r2SCAN+SOC gives a Zr-on-Hf substitution ($\mathrm{Zr_{Hf}}$) in hafnium digermanide (#153) (1 of 9 replaced) a DOS within ~0.4 eV of E$_{F}$ of 0.345 states/eV per atom.
SCAN predicts that a neutral Au-on-Pd antisite defect ($\mathrm{Au_{Pd}}$) (site 2 of 3) in Al$_{6}$AuPd$_{5}$ (#10) (supercell of 24 atoms) has a DOS within ~0.4 eV of E$_{F}$ of 0.240 states/eV per atom.
HSE06 hybrid DFT predicts that a neutral Nb-on-Au antisite in NbAu2 (I4/mmm) (27-atom cell) has a DOS within ~0.4 eV of E$_{F}$ of 0.540 states/eV per atom.
DFT (PBEsol) gives a Va_O× center (next to 1 Ga, 1 Mg and 2 V) in MgVGaO4 (Imma) (28-atom cell) a DOS within ~0.4 eV of E$_{F}$ of 0.365 states/eV per atom, a spin polarisation near the Fermi level of 85.61 %, a total spin magnetic moment of the cell of 7.947 μ_B and a largest local magnetic moment (spin contribution) of 1.558 μ_B.
rev-vdW-DF2 predicts that 1T-palladium diselenide has a DOS within ~0.4 eV of E$_{F}$ of 0.393 states/eV per atom.
HSE12 predicts that a Ba-on-La substitution ($\mathrm{Ba_{La}}$) in La$_{2}$MgSi$_{2}$ (#127) (1 of 12 replaced) has a DOS within ~0.4 eV of E$_{F}$ of 0.273 states/eV per atom.
r2SCAN meta-GGA predicts that the neutral In self-interstitial ($\mathrm{In_{i}}$) in In$_{3}$Pt$_{2}$RhLa$_{3}$ (#157) (supercell of 27 atoms) (remark: doubtful: a label or description may not fit the structure that was computed) has a DOS within ~0.4 eV of E$_{F}$ of 0.573 states/eV per atom.
HSE06 hybrid DFT gives the neutral Cd self-interstitial ($\mathrm{Cd_{i}}$) in CdTlSb (#62) (supercell of 24 atoms) a DOS within ~0.4 eV of E$_{F}$ of 0.232 states/eV per atom.
HISS predicts that a neutral O interstitial in Sr2Ir3AgGa4 (P-4m2) (30-atom cell) has a DOS within ~0.4 eV of E$_{F}$ of 0.334 states/eV per atom.
DFT (PBEsol) gives a Ti-on-Sn substitution ($\mathrm{Ti_{Sn}}$) in SnSc$_{3}$O (#12) (1 of 6 replaced) a DOS within ~0.4 eV of E$_{F}$ of 0.788 states/eV per atom.
DFT (PBEsol) gives a W-on-Pt substitution ($\mathrm{W_{Pt}}$) in L10 PtCo (#123) (1 of 16 replaced) a DOS within ~0.4 eV of E$_{F}$ of 1.184 states/eV per atom, a spin polarisation near the Fermi level of -49.82 %, a total spin magnetic moment of the cell of 31.03 μ_B and a largest local magnetic moment (spin contribution) of 1.800 μ_B.
rVV10 predicts that a neutral missing Hf atom ($\mathrm{V_{Hf}}$) (site 2 of 4) in TaHf$_{4}$SSe$_{9}$ (#1) (supercell of 30 atoms) (remark: doubtful: the cell, or its vacuum, may be too small for this result) has a DOS within ~0.4 eV of E$_{F}$ of 0.148 states/eV per atom.